Simulation summary

At the RPBE//r2SCAN+rVV10 level, the reaction 1/2 F2(g) → F(surface) on initially clean AlN(10-10) after adsorption of 8.6 F atoms per nm² (A = 0.93 nm² per surface cell) (remark: not checked against measurements; a rebuilt layer, which a real surface needn't reach) shows a mean reaction energy (from zero up to this coverage) of -3.92 eV and a mean reaction energy (from 6.5 per nm² up to this coverage) of -3.68 eV.
At the r2SCAN+rVV10 level, initially bare Cu(110), after adsorbing 5.6 Br per nm² (0.72 nm² cell) (remark: this method missed its lab check on level shifts) shows a work function of 5.68 eV and a change in work function from the unmodified surface of 1.14 eV.
According to r2SCAN ΔSCF on r2SCAN+rVV10 geometries, a Si atom (bonded to 2 N and 2 C) of intact adsorbed SiMe2(NMe2)2 on clean monoclinic HfO$_2$(-111) slab (surface coverage 0.76 nm⁻²) (remark: not checked against measurements; at best metastable, as a reacted form is lower) has a core-level Si 2p3/2 binding-energy shift (relative to Si bonded to 2 N and 2 C in gaseous SiMe2(NMe2)2) of 0.83 eV, an initial-state part of the Si 2p3/2 shift (relative to Si bonded to 2 N and 2 C in gaseous SiMe2(NMe2)2) of 1.92 eV and a final-state (screening) part of the Si 2p3/2 shift (relative to Si bonded to 2 N and 2 C in gaseous SiMe2(NMe2)2) of -1.09 eV.
According to optB88-vdW//rev-vdW-DF2, dissociation of adsorbed HCN into adsorbed CH and an adsorbed N atom on Si-terminated MnP-type RhSi(011) (axes b < a < c) (remark: not checked against measurements) has a reaction energy (each species adsorbed separately) of 1.37 eV.
According to HSE06 ΔSCF on r2SCAN+rVV10 geometries, a Si atom (in C3H9O3Si; bonded to 3 O, and to O of the surface) of the adsorbed product of the step O-H* + SiPh(OMe)3 → O-Si(OMe)3* + C6H6 on am-SiO$_2$ with a surface OH concentration of 4.1 per nm² (surface coverage 0.69 nm⁻²) (remark: not checked against measurements; one small patch, and a learned potential made the glass; the surface is metastable, as it has a lower form; the product may have lower forms) has a core-level Si 2p3/2 binding-energy shift (relative to Si bonded to 3 O and C in gaseous SiPh(OMe)3) of 1.13 eV.
At the r²SCAN level, Hf on Si's site in diamond cubic Si in Fd-3m (neutral, Hf relaxed off the site) shows a displacement of Hf from the lattice site of 0.76 Å.
According to HSE06, interstitial H near SiO$_2$-covered polar faces of Al$_{0.25}$Ga$_{0.75}$N (4.8 Å into the Al0.25Ga0.75N from interface 2, the N face, (000-1), of Al0.25Ga0.75N against SiO2, bonded to 1 N at charge +1, bonded to 2 Al + 1 Ga at charge -1) (remark: one site in one model) has a net spin moment (charge state +1) of 0.00 μB, a length of the H atom's shortest bond, to N (charge state +1) of 1.009 Å and an intrinsic atomic orbital (IAO) charge of the H atom (charge state +1) of 0.24 e.
At the ωB97M-V//ωB97X-D3(BJ) level, the gas-phase dissociation HN3⁻ → NNN⁻ + H (parent molecule: hydrazoic acid) (remark: not checked against measurements; the ion is at best metastable) shows a dissociation energy at 0 K of 1.21 eV.
According to ωB97M-V//ωB97X-D3(BJ), the gas-phase dissociative ionization e⁻ + MePO3H2 → CH2P(O)(OH)2⁺ (rearranged) + H + 2 e⁻ (parent molecule: methylphosphonic acid) (remark: not checked against measurements) has a thermochemical threshold energy at 0 K of 12.55 eV.
At the binary-encounter-Bethe (BEB) theory on Hartree-Fock orbitals with an ωB97M-V threshold level, gaseous FeOF2 (name: difluorooxoiron) (remark: not checked against measurements; its ionization threshold is unsure; Hartree-Fock's electronic state may differ from DFT's) shows an electron-impact ionization rate coefficient (Maxwellian electrons, kT = 2 eV) of 1.6e-17 m³/s, an electron-impact ionization rate coefficient (Maxwellian electrons, kT = 3 eV) of 2.4e-16 m³/s, an electron-impact ionization rate coefficient (Maxwellian electrons, kT = 5 eV) of 2.7e-15 m³/s and an electron-impact ionization rate coefficient (Maxwellian electrons, kT = 10 eV) of 2.2e-14 m³/s.
According to transition-state theory on optB88-vdW//r2SCAN+rVV10, the reaction Ru(EtCp)2 → Ru(EtCp)* + EtCp* (Ru(EtCp)2 = bis(ethylcyclopentadienyl)ruthenium) at a full inhibitor layer of ethanol (bound by EtOH → C2H5O* + ½ H2; 6.7 per nm²) on bare W(110) surface (supercell area 1.48 nm², p$_{gas}$ = 10 Pa) (remark: not checked against measurements; from a constrained structure, not a true saddle; the final products' energy is unknown; the inhibitors move aside, over an unknown barrier; with estimated vibrations) has a log10 of the net rate per site in s⁻¹, ignoring competing reactions (150 °C) of -82.8, a log10 of the net rate per site in s⁻¹, ignoring competing reactions (250 °C) of -67.4 and a log10 of the net rate per site in s⁻¹, ignoring competing reactions (350 °C) of -56.8.
According to HSE06 (partly with r2SCAN force constants) + T-matrix and Boltzmann transport, a Cd$_{Zn}$ center in wurtzite zinc(II) oxide in P6$_3$mc (neutral charge state, defect density 1×10²⁰ cm⁻³) (remark: the same calculation in r2SCAN missed its lab check; the longest shear waves are probably too slow) has a mean phonon-defect scattering rate from the force-constant change alone (0.5 THz) of 0.012 ns⁻¹ and a mean phonon-defect scattering rate from the force-constant change alone (1 THz) of 0.16 ns⁻¹.
At the r²SCAN level, a Ga atom (bonded to 4 O; 2.36 Å from the defect) at interstitial H (charge +1; as a hydroxyl; nearest metals Ga at 2.4 Å, In at 2.7 Å, Ga at 2.8 Å, In at 2.8 Å and In at 2.8 Å) in In-Ga-Zn oxide (amorphous, 4:2:3 metal atomic ratio) (remark: such values missed their lab check; a learned potential made the glass) shows a quadrupole coupling C_Q of ⁷¹Ga of -18.1 MHz and a field-gradient asymmetry η of 0.85.
At the HSE06 on r2SCAN geometries level, a Zn atom (neighbours O at 1.88, 1.89 and 1.94 Å; nearest metal Zn at 2.84 Å; 2.19 Å from the defect) at an O vacancy (charge +2; the missing O was bonded to 2 In and 2 Zn; nearest metals Zn at 2.2 Å, In at 2.4 Å, In at 2.4 Å, Ga at 3.0 Å and Zn at 3.5 Å) in amorphous-phase InGaZnO$_4$ (remark: such values missed their lab check; a learned potential made the glass; includes a lasting rearrangement of the glass) shows a quadrupole coupling C_Q of ⁶⁷Zn of 51.5 MHz and a field-gradient asymmetry η of 0.06.
According to PBEsol, tellurium-doped ZrO$_2$, monoclinic P21/c polymorph, 12.5% cation-site doping (unstressed, disorder represented by a single Zr$_{28}$Te$_4$O$_{64}$ quasirandom cell) has a mean static permittivity (at fixed strain) of 24.6, a lowest principal static permittivity (at fixed strain) of 20.7, a middle principal static permittivity (at fixed strain) of 25.5 and a highest principal static permittivity (at fixed strain) of 27.5.
At the ωB97X-D3(BJ) level, gaseous ZnBrI⁻ (doublet, anion of: bromoiodozinc) shows a zero-point energy of 0.028 eV.
According to PBEsol ΔSCF on r2SCAN+rVV10 geometries, a C atom (bonded to O and Ru, and to 3 Mo of the surface) of intact adsorbed RuCpEt(CO)2 on Mo(110), with half a layer of O in threefold hollows (2×1) (coverage 0.89 per nm²) (remark: not checked against measurements) has a core-level C 1s binding-energy shift (relative to C bonded to O and Ru in gaseous RuCpEt(CO)2, after adding the adsorbate-free surface's work function) of -2.14 eV.
According to harmonic transition-state theory on rev-vdW-DF2, breakdown of Ru(C$_2$H$_5$)(CO) already adsorbed on ruthenium (0001) into Ru(CO)* and C$_2$H$_5$* (remark: this method missed its lab check on barriers) has a log10 of the forward rate constant in s⁻¹ (200 °C) of 7.0, a log10 of the forward rate constant in s⁻¹ (300 °C) of 8.1, a log10 of the forward rate constant in s⁻¹ (400 °C) of 8.8 and a log10 of the backward rate constant in s⁻¹ (300 °C, per site at unit coverages) of 9.8.
According to r²SCAN, InP (F-43m) with Si on 3.12% of the P sites (6.1×10²⁰ cm⁻³) (periodic array of neutral dopants, at the undoped r2SCAN+rVV10 lattice, no spin-orbit coupling) (remark: the same calculation in HSE06 missed its lab check) has a rise of the absorption edge of 0.246 eV, an optical effective mass of the holes of 0.513 m_e and a unscreened plasma energy of 1.28 eV.
According to optB88-vdW on rev-vdW-DF2 geometries, an ordered monolayer of the carboxylic acid C5H10O2 (R-COOH → RCOO* + ½ H2, R = butyl) on pristine Co(0001) (4.76 × 10¹⁴ molecules/cm², 1 per cell) (remark: not checked against measurements; uncertain by about 0.2 μB) has a change in the ferromagnetic slab's spin moment on coating of -0.1 μB per molecule.
According to RPBE//r2SCAN+rVV10, the reaction Zr(acac)2* + F* + Sn(acac)2(g) → Zr(acac)3* + SnF(acac)(g) at a top Zr atom (originally bonded to already come out onto the surface, 6.4 Å from its site, and has 6 F) on fluorinated (-111)-oriented slab of monoclinic ZrO$_2$ with 18.0 × 10¹⁴ fluorine atoms per cm² (restructured surface, 1.33 nm² supercell) (remark: not checked against measurements; crowded by its periodic images; includes a rearrangement of the surface; the surface has many rebuilt forms, and lower ones may exist; the surface is metastable, as it has a lower form) has a reaction energy of the ligand's uptake of 1.26 eV.
At the PBEsol level, a 5-atom Ir cluster on β-Si$_3$N$_4$(10-10) with 4.5 NH$_2$ and 4.5 NH per nm² (unreacted adsorbed state) (remark: the same calculation in r2SCAN+rVV10 missed its lab check; may include a change of the surface itself; rests on an intact structure that is metastable against reacting with the surface; the flat form isn't level) shows an energy of the heaped or upright form less the flat-lying form of -0.74 eV.
According to RPBE//rev-vdW-DF2, AlHF(a) → AlF(a) + H(a) on the Al-terminated (100) face of RuAl (remark: this method puts whole depositions too far uphill) has a reaction energy (each species adsorbed separately) of 0.53 eV.
At the RPBE on rescaled rev-vdW-DF2 geometries level, phosphorus incorporated at one Si lattice site 2.5 Å beneath the Si-terminated (112) surface of WSi$_2$ (tetragonal) (remark: the same calculation in rev-vdW-DF2 missed its lab check on pure metals) shows a substitution energy (P taken from gaseous PH3 minus 3/2 H2, Si returned to solid Si) of 0.23 eV and a segregation energy (from the like site 4.4 Å deep, negative if this site is favored) of -0.01 eV.
According to ωB97M-V//r2SCAN+rVV10, O3 adsorbed on hydroxylated hexagonal La2O3(0001), with 10.0 OH per nm² (coverage 0.83 per nm², intact) (remark: not checked against measurements; one of several forms of this termination; the surface is metastable, as it has a lower form) has an adsorption energy (negative if bound) of -1.29 eV.
According to r²SCAN, an O atom (bonded to 1 In, 1 Ga and 1 Zn at 1.80 to 2.04 Å) in In-Ga-Zn oxide (amorphous, 3:1:2 metal atomic ratio) (defect-free, melt-quenched sample 7) (remark: such values missed their lab check; a learned potential made the glass) has a quadrupole coupling C_Q of ¹⁷O of 5.50 MHz and a field-gradient asymmetry η of 0.25.
According to ωB97M-V//ωB97X-D3(BJ), gaseous GeEt3Cl (name: chlorotriethylgermane) (remark: not checked against measurements) has a vertical ionization energy of 9.69 eV and an adiabatic ionization energy of 8.84 eV.
According to RPBE//rev-vdW-DF2, SiCl$_2$/NiSi(010) (Ni/Si-terminated, axis convention b < a < c) (remark: the same calculation in rev-vdW-DF2 missed its lab check) has an adsorption energy (negative if bound) of -1.91 eV and a formation energy (against HCl(g), SiH4(g) and H2(g)) of -1.99 eV.
At the r2SCAN + Landauer transport level, Si substituting for Co at the asymmetric 61.9° grain boundary (1 -5 5)/(-7 -1 1) (Σ17) in fluorite CoSi2 (lowest-energy of the configurations sampled, 7.93 antisite atoms nm⁻²) (remark: this method missed its lab check on pure metals' clean boundaries; a lower structure may exist; may depend on the cell's size; may not be converged) shows a specific resistance of 2.85 fΩ m², a mean electron reflection probability (incident from the (1 -5 5) grain) of 69.6 %, a mean electron reflection probability (incident from the (-7 -1 1) grain) of 69.3 % and a Landauer conductance per area of 0.2433 ×10¹⁵ S/m².
At the ωB97M-V//ωB97X-D3(BJ) level, the gas-phase dissociative ionization e⁻ + C5Me5 → C9H12 (SMILES CC1=C(C)C(C)=C(C)[C]1) + CH3⁺ + 2 e⁻ (parent molecule: pentamethylcyclopentadienyl radical) (remark: not checked against measurements) shows a thermochemical threshold energy at 0 K of 14.28 eV.
At the r²SCAN level, O-vacancy defect near the interface of an amorphous HfO$_2$ film on amorphous Al$_2$O$_3$ (0.5 Å from interface 2 in a-Al$_2$O$_3$, coordinated by 2 Al and 1 Hf) (remark: one site in one model; the glass itself may hold the carrier; the same calculation in HSE06 missed its lab check) shows a transition level above valence band of amorphous HfO2 (0/-2) of 4.13 eV.
According to optB88-vdW//rev-vdW-DF2, the reaction CH3CCH* → CH3CC* + H* on Ni-terminated δ-Ni2Si(100) (axes b < a < c) (remark: not checked against measurements) has a reaction energy (each species adsorbed separately) of 0.46 eV.